MgHf3S6 (C2/m, No. 12) (compare: mixture) was studied in BEEF-vdW, where its formation energy in BEEF-vdW equals -1.520 eV per atom, its spread of the formation energy over BEEF-vdW's ensemble equals 0.145 eV per atom, its spread of the energy above the mixture of its competing phases equals 3 meV per atom and its share of the ensemble in which it lies below the mixture of its competing phases equals 0.00 %.